First-principles data

According to SevenNet-0 (machine-learned potential), NbWRu2Co2 (Imm2) has a frequency of the lowest Γ-point optical mode (negative values denote imaginary frequencies) of 16.69 cm^-1.
According to EAM (force field), Fe5Ni6Pt (No. 65) has a frequency of the lowest Γ-point optical mode (negative values denote imaginary frequencies) of 106.2 cm^-1.
According to PBEsol+D3(BJ), Ca2Cl6Pb (No. 162) has a frequency of the lowest Γ-point optical mode (negative values denote imaginary frequencies) of -37.70 cm^-1.
According to MACE-MPA-0 (machine-learned potential), Sn2Cd2S3Se (Pmm2) has a frequency of the lowest Γ-point optical mode (negative values denote imaginary frequencies) of 17.65 cm^-1.
According to PET-MAD-S 1.6+D3(BJ) (machine-learned potential), ordered Cd0.4Hg0.6Te (No. 160) has a frequency of the lowest Γ-point optical mode (negative values denote imaginary frequencies) of 10.62 cm^-1.
At the MACE-MPA-0 (machine-learned potential) level, N2OTaY (No. 14) shows a frequency of the lowest Γ-point optical mode (negative values denote imaginary frequencies) of 63.74 cm^-1.
At the DFT (PBEsol) level, CrTaV8 (No. 12) shows a frequency of the lowest Γ-point optical mode (negative values denote imaginary frequencies) of 104.0 cm^-1.
At the MACE-MPA-0 (machine-learned potential) level, ordered RuSi0.75Ge0.25 (No. 146) shows a frequency of the lowest Γ-point optical mode (negative values denote imaginary frequencies) of 118.8 cm^-1.
At the r2SCAN+D3(BJ) level, C5H10N2O6 (No. 4) (at 6 GPa) shows a frequency of the lowest Γ-point optical mode (negative values denote imaginary frequencies) of 75.41 cm^-1.
At the PET-OMat-S+D3(BJ) (machine-learned potential) level, Cd2HgSSe2 (No. 8) shows a frequency of the lowest Γ-point optical mode (negative values denote imaginary frequencies) of 25.26 cm^-1.
According to EAM (force field), Cu5NiPt4 (No. 123) (remark: doubtful: it relaxed to a cell whose proportions differ from the given one's by over 8%) has a frequency of the lowest Γ-point optical mode (negative values denote imaginary frequencies) of 39.16 cm^-1.
According to SevenNet-l3i5 (machine-learned potential), Co7V (No. 187) has a frequency of the lowest Γ-point optical mode (negative values denote imaginary frequencies) of 83.00 cm^-1.